DFT results

We ran LAK on r²SCAN geometries on a Zn atom (bonded to 4 O; 3.25 Å from the defect) at interstitial H (charge -1; as H on metal; nearest metals Zn at 1.7 Å, Zn at 1.9 Å, Ga at 2.4 Å, Ga at 3.2 Å and Zn at 3.3 Å) in amorphous Ga-Zn oxide (Ga:Zn = 1:1) (remark: such values missed their lab check; a learned potential made the glass; usually not the lowest form at this charge) and found that its C_Q(⁶⁷Zn) is -14.5 MHz.
When a Zn atom (neighbours O at 1.90, 1.91, 1.99 and 2.22 Å; nearest metal Zn at 2.68 Å; 2.7 Å from the defect) at an O vacancy (charge +2; the missing O was bonded to 2 Ga and 1 Zn; nearest metals Ga at 2.1 Å, Ga at 2.7 Å, Zn at 2.7 Å, Ga at 3.4 Å and Zn at 3.9 Å) in amorphous InGaZnO4 (cooled at 270 K/ps) is calculated with r²SCAN (remark: such values missed their lab check; a learned potential made the glass), the C_Q(⁶⁷Zn) is 37.9 MHz and the quadrupolar asymmetry parameter η<sub>Q</sub> is 0.83.
We ran HSE06 on r²SCAN geometries on a Zn atom (bonded to 3 O; to 4 O without the defect; 2.59 Å from the defect) at an O vacancy holding two H (charge 0; as two H on metals; the missing O was bonded to 2 In and 2 Zn; nearest metals In at 2.2 Å, In at 2.2 Å, Zn at 2.6 Å, Zn at 3.1 Å and In at 3.7 Å) in amorphous mixed oxide of indium, gallium and zinc in the atomic proportions 2:1:2 (remark: such values missed their lab check; a learned potential made the glass; the sign means little, as η is near 1) and found that its C_Q(⁶⁷Zn) is -44.6 MHz.
We ran HSE06 on r²SCAN geometries on a Zn atom (bonded to 5 O at 1.93 to 2.24 Å) in amorphous mixed oxide of indium, gallium and zinc in the atomic proportions 1:1:2 (defect-free, quenched sample 4) (remark: such values missed their lab check; a learned potential made the glass) and found that its C_Q(⁶⁷Zn) is 34.7 MHz.
We ran r²SCAN on a Zn atom (bonded to 4 O; to 5 O without the defect; 2.75 Å from the defect) at interstitial H (charge +1; as a hydroxyl; nearest metals Zn at 2.3 Å, Zn at 2.4 Å, Zn at 2.8 Å, In at 2.9 Å and Zn at 2.9 Å) in amorphous In-Ga-Zn oxide (In:Ga:Zn = 4:2:3) (remark: such values missed their lab check; a learned potential made the glass) and found that its C_Q(⁶⁷Zn) is -22.4 MHz and its quadrupolar asymmetry parameter η<sub>Q</sub> is 0.82.
We ran LAK on r²SCAN geometries on a Zn atom (bonded to 4 O at 1.96 to 2.04 Å) in a-InZnO (In:Zn = 1:3) (defect-free, quenched sample 3) (remark: such values missed their lab check; a learned potential made the glass) and found that its C_Q(⁶⁷Zn) is 17.0 MHz.
We ran r²SCAN on a Zn atom (bonded to 4 O; 2.52 Å from the defect) (the lower in coupling of 2 such) at interstitial H (charge -1; as a hydroxyl; nearest metals Zn at 2.5 Å, Zn at 2.5 Å, In at 2.5 Å, Zn at 2.6 Å and Zn at 2.8 Å) in amorphous In-Zn oxide (In:Zn = 1:2) (remark: such values missed their lab check; a learned potential made the glass; metals trap two of the electrons, and in HSE06 such forms are almost never as stable as charge +1) and found that its C_Q(⁶⁷Zn) is -30.0 MHz and its quadrupolar asymmetry parameter η<sub>Q</sub> is 0.53.
We ran r²SCAN on a Zn atom (bonded to 4 O; 2.36 Å from the defect) at interstitial H (charge -1; as a hydroxyl; nearest metals Zn at 2.4 Å, Zn at 2.4 Å, Ga at 3.1 Å, In at 3.4 Å and Ga at 3.4 Å) in amorphous In-Ga-Zn oxide (In:Ga:Zn = 1:1:4) (remark: such values missed their lab check; a learned potential made the glass; metals trap two of the electrons, and in HSE06 such forms are almost never as stable as charge +1) and found that its C_Q(⁶⁷Zn) is 24.8 MHz and its quadrupolar asymmetry parameter η<sub>Q</sub> is 0.47.
We ran HSE06 on r²SCAN geometries on a Zn atom (neighbours O at 1.86, 1.91 and 1.97 Å; nearest metal Zn at 2.72 Å; 2.33 Å from the defect) at an O vacancy (charge +2; the missing O was bonded to 1 In, 1 Ga and 2 Zn; nearest metals Zn at 2.0 Å, Zn at 2.3 Å, In at 2.6 Å, Ga at 2.6 Å and In at 3.3 Å) in amorphous mixed oxide of indium, gallium and zinc in the atomic proportions 3:1:2 (remark: such values missed their lab check; a learned potential made the glass) and found that its C_Q(⁶⁷Zn) is 50.5 MHz and its quadrupolar asymmetry parameter η<sub>Q</sub> is 0.59.
When a Zn atom (bonded to 4 O; 2.81 Å from the defect) at interstitial H (charge -1; as H on metal; nearest metals Zn at 1.9 Å, In at 1.9 Å, Ga at 2.6 Å, In at 2.8 Å and Zn at 2.8 Å) in amorphous In-Ga-Zn oxide (In:Ga:Zn = 1:3:2) is calculated with LAK on r²SCAN geometries (remark: such values missed their lab check; a learned potential made the glass; usually not the lowest form at this charge; includes a lasting rearrangement of the glass), the C_Q(⁶⁷Zn) is -23.0 MHz.
We ran r²SCAN on a Zn atom (bonded to 3 O; to 4 O without the defect; 2.89 Å from the defect) at interstitial H (charge +1; as a hydroxyl; nearest metals Zn at 2.4 Å, Zn at 2.5 Å, Zn at 2.6 Å, Zn at 2.8 Å and Zn at 2.9 Å) in amorphous mixed oxide of indium, gallium and zinc in the atomic proportions 1:3:6 (remark: such values missed their lab check; a learned potential made the glass; includes a lasting rearrangement of the glass) and found that its C_Q(⁶⁷Zn) is 54.6 MHz and its quadrupolar asymmetry parameter η<sub>Q</sub> is 0.37.
We ran LAK on r²SCAN geometries on a Zn atom (bonded to 4 O; 2.83 Å from the defect) at interstitial H (charge +1; as a hydroxyl; nearest metals Zn at 2.5 Å, Zn at 2.5 Å, Zn at 2.6 Å, Zn at 2.7 Å and Zn at 2.8 Å) in a-InZnO (In:Zn = 1:5) (remark: such values missed their lab check; a learned potential made the glass; includes a lasting rearrangement of the glass) and found that its C_Q(⁶⁷Zn) is 19.9 MHz.
When a Zn atom (bonded to 4 O at 1.90 to 2.00 Å) in amorphous mixed oxide of indium, gallium and zinc in the atomic proportions 2:1:1 (defect-free, quenched sample 1) is calculated with LAK on r²SCAN geometries (remark: such values missed their lab check; a learned potential made the glass), the C_Q(⁶⁷Zn) is 13.9 MHz.
When a Zn atom (bonded to 4 O at 1.89 to 1.98 Å) in amorphous mixed oxide of indium, gallium and zinc in the atomic proportions 10:1:1 (defect-free, quenched sample 3) is calculated with r²SCAN (remark: such values missed their lab check; a learned potential made the glass), the C_Q(⁶⁷Zn) is -15.8 MHz and the quadrupolar asymmetry parameter η<sub>Q</sub> is 0.87.
When a Zn atom (bonded to 5 O at 1.94 to 2.32 Å) in amorphous In-Ga-Zn oxide (In:Ga:Zn = 3:1:1) (defect-free, quenched sample 3) is calculated with HSE06 on r²SCAN geometries (remark: such values missed their lab check; a learned potential made the glass), the C_Q(⁶⁷Zn) is -11.2 MHz.